Calculated properties

GGA-PBEsol run on monoclinic Ti3SrBa2O9 (Pm) (remark: doubtful) finished: hole effective mass (harmonic mean over directions) = 1.243 mₑ
GGA-PBEsol run on rhombohedral NbTaLi2O6 (R3), -1.2% uniaxial strain parallel to [11-20] finished: hole effective mass (harmonic mean over directions) = 1.971 mₑ, E_strained − E_unstrained = 1.009 meV per atom, axial stress under uniaxial loading (tensile positive) = -2.256 GPa
GGA-PBEsol run on orthorhombic TiZrSr2O6 (Pmm2) (remark: doubtful) finished: hole effective mass (harmonic mean over directions) = 1.430 mₑ
r²SCAN run on tetragonal Hf2La2O5Se2 (I4/mmm), at 4 GPa finished: hole effective mass (harmonic mean over directions) = 0.552 mₑ
PBE+D3(BJ) run on tetragonal SnMgO2 (P4mm) (remark: doubtful) finished: hole effective mass (harmonic mean over directions) = 1.643 mₑ
PBE+D3(BJ) run on trigonal Zn2PI (P3m1) finished: hole effective mass (harmonic mean over directions) = 0.252 mₑ, shear modulus (VRH average) = 13.71 GPa, E_VRH = 36.36 GPa, C11 = 95.37 GPa, C12 = 38.95 GPa
GGA-PBE run on orthorhombic Ti2ZrHfO8 (C222), +1.5% uniaxial strain parallel to [010] (remark: doubtful) finished: hole effective mass (harmonic mean over directions) = 3.063 mₑ
GLLB-SC run on trigonal TiSiC2 (P3m1), +2.4% (0001) biaxial strain, out-of-plane dimension fixed finished: hole effective mass (harmonic mean over directions) = 0.655 mₑ
PBE+D3(BJ) run on orthorhombic ordered MoSe1.5Te0.5 (Pmn21) finished: hole effective mass (harmonic mean over directions) = 1.038 mₑ
GGA-PBE run on monoclinic PbGe3Si2N8 (Pm), -2.4% uniaxial strain parallel to [010] (remark: doubtful) finished: hole effective mass (harmonic mean over directions) = 1.743 mₑ, E_strained − E_unstrained = 8.175 meV per atom
revPBE run on trigonal lanthanum yttrium oxide (P3m1) (remark: doubtful) finished: hole effective mass (harmonic mean over directions) = 1.184 mₑ
GLLB-SC run on hexagonal ordered W0.5Mo0.5Te2 (P-6m2), -2.25% (0001) biaxial strain finished: hole effective mass (harmonic mean over directions) = 0.562 mₑ